| formula | space group | case | functional | remark | result |
|---|---|---|---|---|---|
| ferroelectric orthorhombic hafnia | - | Hf-site Ti, most favourable atomic arrangement for each defect charge | DD-r²SCAN | the supercell may bias an open shell's anisotropy; not checked against measurements | slope of the formation energy with tensile biaxial strain in the (001) plane (charge -1, Fermi level at the valence band top) 34 meV/%; slope of the formation energy with tensile strain under uniaxial stress along [100] (charge -1, Fermi level at the valence band top) 24 meV/% |
| sapphire (aluminum oxide) | - | Al-site Ag, most favourable atomic arrangement for each defect charge | DD-r²SCAN | the supercell may bias an open shell's anisotropy; not checked against measurements | slope of the formation energy with tensile biaxial strain in the (001) plane (charge 0) -251 meV/%; slope of the formation energy with tensile strain under uniaxial stress along [100] (charge 0) -89 meV/% |
| beta-Si3N4 | P63/m | C on Si's site next to P on Si's site, in its lowest form at each charge | HSE | the supercell may bias an open shell's anisotropy; not checked against measurements | slope of the formation energy with tensile biaxial strain in the (001) plane (charge 0) 331 meV/%; slope of the formation energy with tensile strain under uniaxial stress along [100] (charge 0, minimum over orientations) 72 meV/%; slope of the formation energy with tensile strain under uniaxial stress along [100] (charge 0, maximum over orientations) 132 meV/% |